Computed values

PBE run on YV6Sn6 (P6/mmm) finished: N(E) within ~0.4 eV of EF = 0.687 states/eV per atom